[PBEsol] ordered Mo0.25W0.75 in P2/m, same cell size and shape as TaW3: density of states within about 0.2 eV of the Fermi energy = 0.497 states/eV per atom, Fermi velocity averaged over the Fermi surface = 7.030 10⁵ m/s
[LDA] tin tungsten molybdenum selenide (SnWMoSe6) in P3m1 (remark: doubtful): density of states within about 0.2 eV of the Fermi energy = 0.338 states/eV per atom
[PBEsol] intermetallic MoAg in Cmmm, under uniaxial strain of +3% in the [100] direction: density of states within about 0.2 eV of the Fermi energy = 0.699 states/eV per atom, Fermi velocity averaged over the Fermi surface = 5.571 10⁵ m/s
[PBE] Fe2O3 in R-3c: density of states within about 0.2 eV of the Fermi energy = 0.802 states/eV per atom, spin polarisation in the vicinity of the Fermi level = -97.97 %, largest local spin magnetic moment μ_spin = 0.945 μ_B; vs experiment: ordered moment 5 μB (α, corundum, for Fe)
[PBE] intermetallic PrPtSn in P-62m: density of states within about 0.2 eV of the Fermi energy = 1.708 states/eV per atom, spin polarisation in the vicinity of the Fermi level = 84.93 %, largest local spin magnetic moment μ_spin = 1.994 μ_B
[r²SCAN+D3(BJ)] La2CNIBr, isolated sheet: density of states within about 0.2 eV of the Fermi energy = 0.222 states/eV per atom
[WC] B2 nickel monoaluminide in Pm-3m, (110) biaxial strain, ε = +0.8%: density of states within about 0.2 eV of the Fermi energy = 0.416 states/eV per atom, Fermi velocity averaged over the Fermi surface = 7.318 10⁵ m/s
[PBE] intermetallic W6PdZn in P4/mmm, -2.4% strain along the [110] axis, no transverse cell relaxation: density of states within about 0.2 eV of the Fermi energy = 0.594 states/eV per atom, E_strain = 12.97 meV atom⁻¹, axial stress under uniaxial loading (tensile positive) = -11.20 GPa
[PBE+D3(BJ)] PtTe2 in P-3m1: density of states within about 0.2 eV of the Fermi energy = 0.420 states/eV per atom, Fermi velocity averaged over the Fermi surface = 5.906 10⁵ m/s, G_Hill = 42.54 GPa, Young's modulus (Voigt–Reuss–Hill average) = 106.8 GPa, elastic constant C11 = 164.7 GPa, elastic constant C12 = 53.44 GPa
[revTPSS] intermetallic InSn in Pm-3m: density of states within about 0.2 eV of the Fermi energy = 0.510 states/eV per atom, Fermi velocity averaged over the Fermi surface = 13.46 10⁵ m/s, relative energy vs. the C2/m polymorph = 18.01 meV atom⁻¹
[PBEsol] Sn3As5 in R3m, at 1 GPa (remark: doubtful): density of states within about 0.2 eV of the Fermi energy = 0.296 states/eV per atom
[PBEsol] tellurium in Pm-3m: density of states within about 0.2 eV of the Fermi energy = 0.563 states/eV per atom, Fermi velocity averaged over the Fermi surface = 15.68 10⁵ m/s